- CuBiF4 (R-3m), P = 10 GPa: PET-OMat-S (machine-learned potential) volume 13.0 Å³/atom
- GaBP2 (P-4m2), P = 20 GPa: PBEsol+D3(BJ) volume 13.5 Å³/atom